First-principles data

With r2SCAN+U, we obtain for NiRuO2(OH)2 (No. 43) a site magnetic moment (max.) of 1.65 Bohr magnetons, a magnetisation μ0M of 0.00 T and an energy change from FM to the most stable non-FM ordering of -77 meV per magnetic atom.
Calculations on diaspore-type Fe(OH)F with r2SCAN yield a site magnetic moment (max.) of 3.40 Bohr magnetons, a magnetisation μ0M of 0.00 T and an energy change from FM to the most stable non-FM ordering of -12 meV per magnetic atom.
Calculations on TlFeO(OH)3 (No. 1) with r2SCAN+U+rVV10 yield a site magnetic moment (max.) of 3.85 Bohr magnetons, a magnetisation μ0M of 0.00 T and an energy change from FM to the most stable non-FM ordering of -99 meV per magnetic atom.
Calculations on Bi4Co3MnO12 (No. 1) with r2SCAN yield a site magnetic moment (max.) of 2.72 Bohr magnetons, a magnetisation μ0M of 0.01 T, an absolute value of the spin polarization at EF of 38 % and an energy change from FM to the most stable non-FM ordering of -12 meV per magnetic atom.